Relaxed structures from a DFT study of interstitial Al at the C core of the basal 30° Shockley partial in SiC (P63mc)

They can include metastable forms and reference structures, such as a clean host or a free molecule. Learned potentials proposed many of the starting structures, and made any amorphous part.

The host after the guest has left (448 C and 448 Si atoms), relaxed in r2SCAN:
896
Lattice="19.1785 -20.1684 -0.681 18.2296 20.1684 0.7312 0 0 12.3107" pbc="T T T"
Si 20.82 -2.201 0.131
C 15.395 -0.331 0.081
Si 11.851 0.285 0.101
C 17.265 -17.958 0.193
Si 20.83 -17.336 0.199
C 20.898 -5.356 0.241
Si 19.106 -4.73 0.224
C 13.729 -2.857 0.249
C 19.054 -2.835 0.153
C 24.433 -2.802 0.186
Si 15.485 -2.22 0.18
Si 26.209 -2.139 0.199
C 10.156 -0.392 0.173
C 15.551 -15.434 0.285
C 20.887 -15.445 0.254
Si 19.113 -14.811 0.262
C 19.141 -12.915 0.291
C 24.502 -12.93 0.324
Si 15.584 -12.285 0.322
Si 20.927 -12.293 0.294
C 15.591 -10.4 0.319
C 20.933 -10.401 0.304
Si 17.369 -9.771 0.3
Si 22.715 -9.768 0.328
C 12.033 -7.883 0.344
C 17.36 -7.878 0.28
C 22.707 -7.866 0.32
Si 15.58 -7.256 0.291
Si 20.919 -7.247 0.284
C 15.558 -5.371 0.26
Si 13.776 -4.746 0.294
Si 24.474 -4.699 0.28
C 13.806 -12.901 0.36
C 10.259 -10.385 0.418
C 26.29 -10.408 0.394
Si 12.037 -9.767 0.367
Si 10.258 -7.266 0.395
Si 26.285 -7.215 0.399
C 10.255 -5.386 0.389
C 26.28 -5.302 0.362
Si 10.212 -2.261 0.355
Si 28.071 -9.77 0.464
C 28.067 -7.857 0.486
Si 8.48 -4.783 0.489
Si 29.893 -4.7 0.547
C 8.479 -2.917 0.549
C 31.671 -5.351 0.601
C 29.937 -2.802 0.606
Si 4.989 -2.224 0.643
C 3.212 -2.848 0.661
Si 31.75 -2.192 0.692
C 5.067 -0.331 0.739
C 31.877 -0.297 0.838
Si 3.317 0.307 0.771
Si 35.413 0.32 0.837
Si 8.588 0.28 0.883
Si 30.14 0.344 0.911
C 3.42 2.197 0.879
C 8.834 2.156 1.039
C 30.202 2.243 1.026
Si 7.039 2.802 0.965
Si 33.736 2.846 0.962
C 7.086 4.692 1.016
Si 5.301 5.337 0.977
Si 28.481 2.973 1.142
Si 32.017 5.377 1.068
C 10.695 7.212 1.148
Si 7.114 7.855 1.053
C 28.492 4.829 1.162
Si 10.708 5.299 1.16
Si 26.712 5.423 1.24
C 26.711 7.301 1.229
Si 12.478 7.856 1.226
Si 28.489 7.909 1.168
C 12.467 9.755 1.229
Si 24.928 10.403 1.219
C 24.929 12.285 1.208
C 25.002 2.252 1.317
C 12.509 4.69 1.288
C 23.187 4.753 1.324
Si 16.088 5.354 1.346
Si 21.41 5.373 1.347
C 16.059 7.249 1.298
C 21.388 7.265 1.313
Si 17.834 7.877 1.313
Si 23.157 7.898 1.284
C 17.821 9.766 1.297
C 23.152 9.778 1.262
Si 14.251 10.391 1.271
Si 19.598 10.399 1.293
C 14.253 12.291 1.287
C 19.602 12.291 1.297
Si 12.472 12.922 1.255
Si 17.826 12.914 1.309
Si 23.157 12.907 1.261
C 17.848 14.803 1.338
C 23.17 14.789 1.29
Si 16.077 15.437 1.34
Si 21.405 15.428 1.331
Si 25.076 0.352 1.438
C 14.359 2.192 1.443
C 19.719 2.215 1.435
Si 12.542 2.794 1.388
Si 17.935 2.837 1.44
Si 23.229 2.865 1.374
C 17.875 4.727 1.37
C 16.126 17.332 1.4
Si 17.914 17.962 1.415
C 23.346 -0.299 1.527
Si 19.813 0.319 1.535
C 17.992 19.857 1.492
C 18.064 -0.323 1.573
Si 14.475 0.297 1.607
C 19.922 -17.961 1.722
Si 18.16 -17.329 1.74
C 16.394 -2.847 1.718
C 21.732 -2.825 1.693
Si 18.152 -2.212 1.679
Si 23.503 -2.183 1.689
C 12.704 -0.35 1.694
C 18.213 -15.439 1.795
Si 16.445 -14.804 1.824
Si 21.789 -14.817 1.804
C 21.818 -12.918 1.833
Si 18.252 -12.29 1.834
C 18.26 -10.402 1.838
Si 20.04 -9.77 1.839
C 14.696 -7.88 1.839
C 20.031 -7.874 1.824
Si 18.248 -7.254 1.813
C 18.226 -5.366 1.774
C 23.583 -5.338 1.821
Si 16.441 -4.739 1.782
Si 21.783 -4.721 1.774
C 27.206 -2.723 1.818
Si 12.836 -2.233 1.79
C 16.47 -12.912 1.852
Si 12.924 -12.272 1.909
Si 23.606 -12.298 1.859
C 12.928 -10.395 1.898
C 23.611 -10.401 1.875
Si 14.703 -9.77 1.862
Si 25.395 -9.765 1.923
C 9.364 -7.891 1.941
C 25.388 -7.852 1.926
Si 12.915 -7.264 1.872
Si 23.598 -7.235 1.865
C 12.897 -5.38 1.851
Si 11.119 -4.756 1.92
Si 27.19 -4.656 1.907
C 11.077 -2.842 1.919
Si 9.367 -9.769 1.963
Si 7.587 -7.28 2.009
Si 28.965 -7.225 2.041
C 7.59 -5.409 2.03
C 28.975 -5.319 2.056
Si 5.829 -4.76 2.097
Si 7.633 -2.276 2.123
Si 29.05 -2.16 2.146
Si 32.578 -4.723 2.163
C 5.853 -2.867 2.16
C 32.628 -2.826 2.229
Si 2.333 -2.213 2.21
Si 34.426 -2.202 2.267
C 7.707 -0.384 2.303
C 2.399 -0.318 2.284
Si 0.652 0.317 2.312
Si 5.954 0.286 2.304
Si 27.636 0.551 2.349
C 34.514 -0.307 2.365
Si 32.758 0.329 2.402
Si 4.328 2.82 2.44
C 29.273 -0.294 2.456
C 6.105 2.173 2.462
C 32.843 2.22 2.497
C 4.389 4.712 2.498
Si 31.091 2.862 2.566
C 31.125 4.752 2.613
Si 8.001 5.308 2.582
C 8.01 7.218 2.6
C 27.622 2.37 2.706
Si 9.779 2.74 2.662
C 9.795 4.65 2.663
Si 29.371 5.421 2.693
C 29.377 7.299 2.699
Si 9.795 7.845 2.674
C 9.789 9.752 2.694
Si 25.855 2.919 2.826
C 25.83 4.792 2.798
Si 13.403 5.331 2.825
Si 24.058 5.398 2.846
C 13.38 7.232 2.78
C 24.046 7.283 2.821
Si 15.159 7.868 2.825
Si 20.498 7.884 2.85
Si 25.82 7.906 2.774
C 15.146 9.76 2.816
C 20.488 9.77 2.83
C 25.817 9.781 2.752
Si 11.57 10.392 2.758
Si 16.927 10.394 2.834
Si 22.263 10.401 2.806
C 11.569 12.299 2.78
C 16.931 12.29 2.844
C 22.266 12.288 2.804
Si 15.152 12.914 2.835
Si 20.493 12.912 2.836
C 11.61 2.136 2.916
C 22.365 2.229 2.933
C 15.2 4.716 2.885
C 20.535 4.736 2.899
Si 18.754 5.362 2.899
C 18.727 7.256 2.858
C 15.175 14.806 2.864
C 20.51 14.798 2.864
Si 18.743 15.433 2.886
C 18.784 17.326 2.943
C 26.056 -0.248 2.992
Si 22.452 0.334 3.047
C 17.05 2.206 2.986
Si 15.251 2.825 2.967
Si 20.588 2.848 2.957
C 15.421 -0.335 3.133
C 20.707 -0.313 3.092
Si 17.163 0.31 3.092
C 19.055 -2.837 3.232
Si 15.5 -2.224 3.247
Si 20.819 -2.201 3.21
C 17.265 -17.957 3.271
Si 20.821 -17.333 3.275
C 20.883 -15.443 3.332
Si 19.11 -14.809 3.34
C 15.567 -5.378 3.336
C 20.898 -5.357 3.32
Si 19.107 -4.731 3.302
C 13.752 -2.87 3.311
C 24.449 -2.79 3.262
Si 26.237 -2.119 3.282
Si 11.797 0.247 3.274
C 15.551 -15.433 3.363
C 13.806 -12.902 3.438
C 19.14 -12.914 3.369
C 24.501 -12.93 3.4
Si 15.585 -12.288 3.399
Si 20.925 -12.293 3.373
C 15.593 -10.404 3.395
C 20.933 -10.401 3.383
Si 12.038 -9.775 3.444
Si 17.37 -9.773 3.377
Si 22.715 -9.768 3.407
C 12.035 -7.895 3.421
C 17.364 -7.881 3.357
C 22.706 -7.867 3.399
Si 15.585 -7.263 3.369
Si 20.919 -7.248 3.363
C 26.282 -5.302 3.438
Si 13.788 -4.761 3.367
Si 24.479 -4.693 3.357
C 10.257 -10.387 3.496
C 26.289 -10.409 3.473
Si 28.071 -9.77 3.54
Si 10.254 -7.291 3.469
Si 26.285 -7.215 3.475
C 10.249 -5.425 3.465
C 28.067 -7.858 3.562
Si 8.476 -4.81 3.564
Si 29.892 -4.701 3.63
C 8.473 -2.945 3.621
Si 10.229 -2.335 3.553
C 31.671 -5.352 3.679
C 3.197 -2.853 3.733
C 29.934 -2.804 3.696
Si 4.968 -2.232 3.712
Si 31.745 -2.188 3.777
C 5.011 -0.338 3.79
Si 8.572 0.248 3.834
Si 3.282 0.308 3.834
C 31.857 -0.293 3.934
Si 35.413 0.321 3.915
Si 30.1 0.352 4.007
C 3.405 2.198 3.952
Si 7.026 2.792 4.04
Si 33.736 2.847 4.04
C 10.211 -0.526 4.101
C 8.807 2.124 4.119
C 30.205 2.241 4.11
C 7.082 4.685 4.094
Si 5.299 5.336 4.054
Si 32.018 5.376 4.146
Si 7.113 7.853 4.133
Si 28.475 2.929 4.229
C 28.487 4.805 4.244
Si 10.701 5.284 4.234
C 10.693 7.202 4.224
Si 28.488 7.909 4.246
Si 26.714 5.417 4.318
C 26.711 7.297 4.307
Si 12.476 7.85 4.302
C 12.465 9.751 4.306
C 23.151 9.776 4.34
Si 14.25 10.389 4.348
Si 24.927 10.399 4.299
C 24.927 12.279 4.289
Si 12.471 12.922 4.332
Si 23.155 12.903 4.338
C 25.003 2.261 4.391
Si 12.539 2.79 4.447
Si 23.23 2.866 4.449
C 12.508 4.684 4.354
C 17.873 4.726 4.445
C 23.187 4.754 4.401
Si 16.086 5.351 4.419
Si 21.41 5.373 4.424
C 16.058 7.247 4.374
C 21.387 7.265 4.39
Si 17.833 7.876 4.39
Si 23.157 7.897 4.362
C 17.82 9.765 4.375
Si 19.598 10.398 4.371
C 14.252 12.29 4.365
C 19.602 12.29 4.376
Si 17.826 12.913 4.387
C 17.848 14.802 4.417
C 23.164 14.783 4.364
Si 16.077 15.436 4.418
Si 21.399 15.424 4.407
Si 25.116 0.369 4.499
C 14.363 2.189 4.508
C 19.715 2.215 4.511
Si 17.929 2.836 4.512
C 16.125 17.331 4.478
Si 17.912 17.961 4.493
C 23.366 -0.29 4.588
Si 19.81 0.319 4.614
C 17.99 19.857 4.572
C 12.846 -0.371 4.729
C 18.06 -0.322 4.652
Si 14.543 0.293 4.657
C 19.924 -17.961 4.803
Si 18.161 -17.33 4.82
C 16.395 -2.847 4.796
C 21.736 -2.822 4.769
Si 18.153 -2.211 4.757
Si 23.507 -2.176 4.762
C 18.213 -15.44 4.874
Si 16.444 -14.805 4.903
Si 21.788 -14.816 4.882
C 16.47 -12.912 4.931
C 21.818 -12.918 4.911
Si 18.252 -12.291 4.913
Si 23.608 -12.303 4.937
C 18.26 -10.403 4.917
Si 14.709 -9.778 4.94
Si 20.04 -9.771 4.918
C 14.708 -7.896 4.917
C 20.032 -7.875 4.903
Si 12.932 -7.291 4.948
Si 18.249 -7.255 4.891
Si 23.599 -7.234 4.941
C 12.932 -5.426 4.925
C 18.227 -5.367 4.853
C 23.583 -5.338 4.895
Si 16.443 -4.741 4.86
Si 21.785 -4.719 4.851
C 27.197 -2.733 4.9
Si 12.879 -2.268 4.852
Si 12.925 -12.273 4.987
C 12.93 -10.396 4.978
C 23.612 -10.404 4.954
Si 9.366 -9.771 5.044
Si 25.395 -9.765 5
C 9.364 -7.894 5.024
C 25.389 -7.852 5.003
Si 11.157 -4.848 4.989
Si 27.188 -4.66 4.986
C 11.173 -3.022 4.969
Si 7.586 -7.281 5.09
Si 28.965 -7.228 5.119
C 7.585 -5.41 5.111
C 28.972 -5.324 5.134
Si 5.816 -4.771 5.172
Si 32.58 -4.725 5.24
C 5.817 -2.891 5.228
Si 7.577 -2.304 5.155
Si 29.021 -2.149 5.225
C 7.532 -0.437 5.175
C 32.633 -2.829 5.306
Si 2.335 -2.214 5.291
Si 34.428 -2.202 5.344
Si 5.876 0.281 5.345
C 2.403 -0.318 5.369
C 34.522 -0.307 5.442
Si 0.652 0.316 5.395
C 29.161 -0.263 5.517
Si 32.77 0.331 5.472
C 6.072 2.166 5.523
Si 4.315 2.822 5.512
C 32.846 2.221 5.575
Si 31.095 2.865 5.641
C 4.386 4.711 5.574
C 9.796 4.619 5.746
C 31.127 4.753 5.691
Si 8.007 5.292 5.66
C 8.012 7.209 5.679
Si 9.794 7.848 5.746
C 10.227 -0.537 5.822
C 27.593 2.373 5.779
Si 9.802 2.696 5.761
Si 29.372 5.423 5.762
C 29.378 7.3 5.774
C 9.787 9.753 5.769
C 25.816 9.78 5.831
Si 11.57 10.391 5.834
Si 25.84 2.929 5.901
C 25.825 4.799 5.878
Si 13.405 5.328 5.897
Si 24.054 5.401 5.924
C 13.382 7.229 5.854
C 18.726 7.255 5.935
C 24.044 7.285 5.899
Si 15.16 7.866 5.9
Si 20.498 7.884 5.928
Si 25.819 7.905 5.852
C 15.146 9.758 5.893
C 20.488 9.77 5.909
Si 16.927 10.393 5.912
Si 22.263 10.401 5.885
C 11.569 12.298 5.857
C 16.931 12.289 5.922
C 22.267 12.289 5.884
Si 15.152 12.914 5.912
Si 20.494 12.912 5.915
C 15.176 14.805 5.942
C 20.511 14.797 5.944
C 25.949 -0.286 6.048
C 11.639 2.141 5.986
C 22.367 2.229 6.01
Si 15.252 2.825 6.035
Si 20.587 2.847 6.034
C 15.2 4.714 5.96
C 20.534 4.735 5.976
Si 18.753 5.361 5.976
Si 18.743 15.433 5.965
C 18.784 17.327 6.022
Si 22.462 0.334 6.116
Si 27.59 0.555 6.143
C 17.051 2.206 6.061
C 15.425 -0.335 6.22
C 20.713 -0.313 6.168
Si 11.862 0.249 6.179
Si 17.165 0.31 6.178
C 19.055 -2.835 6.31
C 24.433 -2.802 6.342
Si 15.504 -2.223 6.329
Si 20.821 -2.201 6.288
C 17.265 -17.958 6.35
Si 20.83 -17.335 6.357
C 15.551 -15.434 6.442
C 20.886 -15.445 6.411
Si 19.112 -14.811 6.419
C 19.141 -12.915 6.448
C 17.365 -7.882 6.436
Si 15.586 -7.264 6.446
Si 20.92 -7.248 6.44
C 15.57 -5.38 6.415
C 20.899 -5.357 6.397
Si 13.79 -4.765 6.444
Si 19.108 -4.731 6.381
Si 24.474 -4.699 6.436
C 13.76 -2.876 6.393
Si 10.251 -2.34 6.431
Si 26.209 -2.139 6.354
C 13.805 -12.902 6.517
C 24.506 -12.943 6.476
Si 15.585 -12.288 6.479
Si 20.927 -12.294 6.451
C 15.594 -10.404 6.477
C 20.933 -10.403 6.461
C 26.289 -10.409 6.548
Si 12.038 -9.774 6.524
Si 17.371 -9.774 6.456
Si 22.716 -9.77 6.485
C 12.034 -7.893 6.5
C 22.708 -7.867 6.477
C 10.247 -5.422 6.547
C 26.28 -5.303 6.518
Si 8.56 0.124 6.529
C 10.257 -10.388 6.576
Si 28.072 -9.773 6.618
C 28.067 -7.859 6.64
Si 10.252 -7.289 6.555
Si 26.285 -7.216 6.554
Si 8.477 -4.785 6.634
Si 29.893 -4.7 6.703
C 8.479 -2.906 6.664
C 31.671 -5.352 6.756
C 3.204 -2.852 6.815
C 29.938 -2.803 6.761
Si 4.978 -2.228 6.793
Si 31.75 -2.192 6.847
C 5.028 -0.337 6.883
Si 3.297 0.307 6.925
C 31.877 -0.297 6.994
Si 35.413 0.32 6.996
C 3.418 2.197 7.038
Si 30.141 0.344 7.067
C 8.756 1.916 7.075
Si 7.024 2.734 7.093
Si 33.736 2.846 7.119
Si 5.31 5.317 7.129
C 30.202 2.243 7.182
C 7.102 4.644 7.167
Si 32.017 5.376 7.225
Si 7.112 7.854 7.207
Si 28.481 2.973 7.298
C 28.492 4.829 7.318
Si 10.717 5.297 7.292
C 10.7 7.223 7.289
Si 28.488 7.907 7.325
C 12.511 4.691 7.431
Si 26.712 5.422 7.396
C 26.71 7.3 7.385
Si 12.481 7.856 7.376
Si 23.157 7.897 7.44
C 12.468 9.755 7.383
C 23.151 9.777 7.419
Si 14.251 10.391 7.426
Si 19.598 10.398 7.449
Si 24.928 10.401 7.379
C 14.253 12.291 7.443
C 24.928 12.282 7.371
Si 12.472 12.922 7.41
Si 23.156 12.906 7.421
C 25.002 2.252 7.472
Si 12.537 2.807 7.515
Si 23.228 2.865 7.53
C 17.872 4.725 7.523
C 23.186 4.753 7.48
Si 16.084 5.349 7.497
Si 21.409 5.373 7.502
C 16.057 7.245 7.451
C 21.387 7.265 7.468
Si 17.832 7.875 7.468
C 17.82 9.764 7.453
C 19.602 12.29 7.454
Si 17.826 12.913 7.465
C 17.848 14.802 7.495
C 23.168 14.787 7.45
Si 16.077 15.437 7.496
Si 21.402 15.426 7.487
Si 25.076 0.352 7.594
C 14.37 2.19 7.58
C 19.715 2.215 7.587
Si 17.928 2.836 7.588
C 16.125 17.332 7.557
Si 17.914 17.961 7.574
C 18.062 -0.322 7.732
C 23.346 -0.299 7.684
Si 14.493 0.295 7.721
Si 19.811 0.319 7.693
C 17.992 19.857 7.656
C 21.732 -2.825 7.85
Si 18.152 -2.211 7.837
Si 23.503 -2.183 7.846
C 12.744 -0.372 7.769
C 19.928 -17.963 7.881
Si 18.164 -17.331 7.898
C 18.226 -5.366 7.931
Si 16.442 -4.739 7.939
Si 21.783 -4.721 7.93
C 16.394 -2.845 7.878
Si 12.849 -2.249 7.912
C 18.215 -15.441 7.952
Si 16.446 -14.805 7.981
Si 21.796 -14.822 7.959
C 16.471 -12.912 8.01
C 21.822 -12.923 7.989
Si 18.253 -12.291 7.991
Si 23.613 -12.309 8.015
C 18.261 -10.403 7.995
C 23.613 -10.408 8.031
Si 14.704 -9.771 8.018
Si 20.04 -9.771 7.996
C 14.698 -7.882 7.994
C 20.031 -7.875 7.981
Si 12.918 -7.267 8.025
Si 18.248 -7.254 7.969
Si 23.599 -7.235 8.02
C 12.904 -5.386 8.001
C 23.582 -5.338 7.977
C 11.097 -2.876 8.013
C 27.206 -2.723 7.974
Si 12.924 -12.272 8.067
C 12.928 -10.394 8.057
Si 9.366 -9.767 8.124
Si 25.395 -9.766 8.078
C 9.363 -7.889 8.106
C 25.388 -7.853 8.082
Si 11.126 -4.77 8.056
Si 27.19 -4.657 8.063
Si 7.59 -7.268 8.168
Si 28.965 -7.226 8.196
C 7.597 -5.389 8.187
C 28.975 -5.32 8.211
Si 5.837 -4.743 8.248
Si 7.649 -2.211 8.244
C 7.745 -0.326 8.179
Si 32.579 -4.723 8.319
C 5.869 -2.848 8.302
Si 29.05 -2.16 8.302
C 32.628 -2.826 8.385
Si 2.341 -2.212 8.37
Si 34.426 -2.202 8.424
Si 6 0.28 8.398
C 2.415 -0.318 8.453
C 34.514 -0.307 8.523
Si 0.662 0.315 8.476
Si 27.636 0.551 8.504
C 29.273 -0.294 8.611
Si 32.758 0.329 8.559
C 6.129 2.159 8.622
Si 4.347 2.811 8.599
Si 9.043 1.032 8.727
C 32.843 2.22 8.653
Si 31.091 2.862 8.722
C 4.4 4.701 8.654
Si 7.995 5.293 8.739
C 31.125 4.752 8.77
C 9.811 4.896 8.838
Si 29.371 5.421 8.849
C 8 7.221 8.754
Si 9.796 7.838 8.828
C 9.788 9.749 8.847
C 27.622 2.37 8.861
C 13.38 7.234 8.933
C 29.377 7.299 8.856
Si 25.82 7.907 8.93
C 25.817 9.781 8.909
Si 11.57 10.391 8.912
C 11.569 12.299 8.934
Si 25.854 2.919 8.981
C 15.199 4.713 9.039
C 25.83 4.792 8.954
Si 13.405 5.332 8.979
Si 24.058 5.398 9.002
C 18.725 7.255 9.013
C 24.046 7.283 8.977
Si 15.159 7.867 8.979
Si 20.497 7.884 9.005
C 15.147 9.76 8.971
C 20.488 9.77 8.986
Si 16.928 10.394 8.989
Si 22.263 10.402 8.963
C 16.931 12.29 9
C 22.266 12.289 8.962
Si 15.152 12.915 8.99
Si 20.494 12.913 8.993
C 15.175 14.807 9.02
C 20.512 14.799 9.023
Si 18.745 15.434 9.043
C 26.056 -0.248 9.147
C 11.955 2.094 9.115
C 17.052 2.206 9.138
C 22.362 2.229 9.088
Si 15.256 2.822 9.119
Si 20.584 2.847 9.112
C 20.532 4.736 9.054
Si 18.751 5.36 9.054
C 18.789 17.327 9.101
C 20.704 -0.313 9.25
Si 17.15 0.31 9.249
Si 22.45 0.334 9.203
C 15.396 -0.329 9.29
Si 11.924 0.258 9.33
C 17.266 -17.958 9.427
Si 20.836 -17.339 9.432
C 19.051 -2.835 9.391
C 24.449 -2.79 9.418
Si 15.488 -2.219 9.403
Si 20.817 -2.201 9.368
Si 26.237 -2.119 9.438
C 10.198 -0.333 9.42
C 15.552 -15.434 9.519
C 20.89 -15.448 9.487
Si 19.115 -14.812 9.495
C 19.143 -12.916 9.525
Si 20.928 -12.295 9.528
C 20.934 -10.403 9.538
Si 17.369 -9.771 9.533
C 17.361 -7.878 9.513
Si 15.581 -7.257 9.524
Si 20.919 -7.247 9.518
C 15.56 -5.371 9.491
C 20.897 -5.356 9.476
Si 13.779 -4.747 9.521
Si 19.105 -4.73 9.46
Si 24.48 -4.693 9.513
C 13.734 -2.857 9.466
Si 10.219 -2.232 9.546
C 13.807 -12.901 9.595
C 24.509 -12.945 9.558
Si 15.585 -12.286 9.556
C 15.592 -10.4 9.553
C 26.289 -10.408 9.628
Si 12.036 -9.765 9.601
Si 22.716 -9.77 9.561
C 12.031 -7.88 9.577
C 22.707 -7.868 9.554
Si 10.253 -7.265 9.628
Si 26.286 -7.215 9.63
C 10.247 -5.385 9.618
C 26.283 -5.303 9.594
C 10.258 -10.383 9.654
Si 28.072 -9.772 9.695
C 28.067 -7.859 9.717
Si 8.478 -4.752 9.714
C 31.67 -5.352 9.834
Si 29.892 -4.701 9.785
C 8.473 -2.86 9.769
C 3.219 -2.845 9.889
C 29.933 -2.805 9.851
Si 5.002 -2.222 9.866
Si 31.745 -2.188 9.932
C 5.103 -0.332 9.946
Si 3.338 0.304 9.993
C 31.856 -0.294 10.09
Si 35.417 0.32 10.072
C 3.429 2.193 10.113
Si 30.1 0.352 10.162
Si 7.086 2.73 10.22
Si 33.737 2.846 10.195
Si 5.316 5.313 10.212
C 30.204 2.241 10.265
C 7.112 4.643 10.254
Si 32.018 5.376 10.301
Si 7.113 7.855 10.288
C 8.884 1.973 10.355
Si 28.475 2.929 10.385
C 28.487 4.805 10.399
Si 10.727 5.315 10.408
C 10.705 7.233 10.39
Si 28.488 7.912 10.402
C 24.93 12.288 10.445
C 25.002 2.261 10.546
C 12.525 4.705 10.525
Si 26.714 5.418 10.474
C 16.056 7.246 10.53
C 21.388 7.265 10.546
C 26.712 7.298 10.462
Si 12.484 7.862 10.46
Si 17.832 7.876 10.546
Si 23.157 7.898 10.517
C 12.47 9.759 10.461
C 17.82 9.765 10.53
C 23.152 9.778 10.496
Si 14.253 10.393 10.503
Si 19.598 10.398 10.527
Si 24.928 10.405 10.454
C 14.254 12.292 10.52
C 19.602 12.291 10.531
Si 12.472 12.922 10.487
Si 17.826 12.914 10.543
Si 23.158 12.912 10.493
C 23.174 14.795 10.519
Si 23.229 2.866 10.604
C 17.871 4.725 10.602
C 23.186 4.754 10.556
Si 16.084 5.349 10.577
Si 21.409 5.373 10.579
C 17.849 14.803 10.573
Si 16.078 15.437 10.574
Si 21.408 15.431 10.563
C 16.128 17.332 10.634
C 23.366 -0.29 10.743
Si 25.115 0.369 10.654
C 14.416 2.196 10.693
C 19.713 2.214 10.667
Si 12.621 2.82 10.651
Si 17.927 2.835 10.67
Si 17.916 17.962 10.65
C 17.996 19.856 10.731
C 18.046 -0.321 10.811
Si 14.514 0.298 10.829
Si 19.802 0.319 10.771
C 21.736 -2.822 10.924
Si 18.143 -2.21 10.915
Si 23.507 -2.176 10.917
C 12.786 -0.361 10.904
Si 9.236 0.146 10.916
C 19.93 -17.964 10.956
Si 18.165 -17.332 10.974
C 18.215 -15.441 11.028
Si 21.793 -14.819 11.036
Si 18.246 -7.252 11.046
C 18.221 -5.364 11.009
Si 16.435 -4.736 11.016
Si 21.785 -4.719 11.006
C 16.381 -2.841 10.955
Si 12.851 -2.237 11.012
Si 16.446 -14.805 11.057
C 16.471 -12.911 11.086
C 21.82 -12.921 11.066
Si 12.925 -12.27 11.142
Si 18.252 -12.291 11.068
Si 23.609 -12.303 11.091
C 12.928 -10.391 11.132
C 18.26 -10.402 11.072
C 23.612 -10.404 11.107
Si 14.703 -9.768 11.095
Si 20.039 -9.77 11.073
C 14.696 -7.879 11.072
C 20.029 -7.874 11.058
Si 12.917 -7.26 11.104
Si 23.599 -7.234 11.096
C 12.903 -5.378 11.081
C 23.583 -5.338 11.051
Si 11.128 -4.752 11.134
Si 27.188 -4.66 11.141
C 11.098 -2.863 11.102
C 27.197 -2.733 11.055
Si 9.367 -9.761 11.199
Si 25.395 -9.764 11.156
C 9.367 -7.878 11.18
C 25.389 -7.851 11.159
Si 7.59 -7.265 11.242
Si 28.965 -7.228 11.274
C 7.595 -5.386 11.262
C 28.972 -5.324 11.29
Si 5.828 -4.754 11.329
Si 32.58 -4.724 11.395
C 5.844 -2.87 11.391
Si 7.608 -2.26 11.373
Si 2.349 -2.212 11.444
Si 29.021 -2.149 11.38
C 32.633 -2.829 11.46
Si 34.428 -2.202 11.499
C 2.433 -0.318 11.521
Si 0.67 0.314 11.548
Si 5.972 0.289 11.521
C 7.652 -0.406 11.609
C 34.521 -0.307 11.596
Si 32.769 0.331 11.627
C 29.16 -0.263 11.672
C 6.11 2.171 11.705
C 32.846 2.221 11.729
Si 4.339 2.817 11.675
C 4.394 4.707 11.732
Si 31.095 2.865 11.796
C 31.127 4.753 11.846
Si 8.013 5.302 11.812
C 8.014 7.216 11.831
C 27.593 2.373 11.934
Si 9.84 2.758 11.863
C 9.81 4.658 11.897
Si 29.372 5.424 11.917
C 29.378 7.3 11.929
Si 9.798 7.854 11.91
C 9.788 9.757 11.928
C 25.825 4.8 12.033
C 13.384 7.238 12.018
Si 25.821 7.908 12.006
C 15.147 9.761 12.049
C 25.819 9.784 11.985
Si 11.572 10.394 11.991
Si 22.264 10.404 12.039
C 11.57 12.3 12.013
C 22.268 12.292 12.037
C 11.665 2.171 12.146
Si 25.84 2.93 12.056
C 15.204 4.718 12.126
C 20.534 4.736 12.131
Si 13.41 5.34 12.068
Si 18.753 5.361 12.132
Si 24.055 5.402 12.079
C 18.726 7.255 12.091
C 24.046 7.286 12.054
Si 15.162 7.869 12.059
Si 20.498 7.885 12.083
C 20.488 9.771 12.064
Si 16.928 10.395 12.067
C 16.931 12.29 12.077
Si 15.153 12.915 12.068
Si 20.495 12.914 12.069
C 15.176 14.806 12.097
C 20.515 14.801 12.098
Si 18.746 15.435 12.119
C 25.949 -0.286 12.203
C 17.06 2.206 12.229
C 22.366 2.229 12.165
Si 15.271 2.828 12.219
Si 20.586 2.847 12.19
C 18.793 17.329 12.177
C 20.712 -0.313 12.321
Si 17.15 0.31 12.341
Si 22.462 0.334 12.27
Si 27.59 0.555 12.298
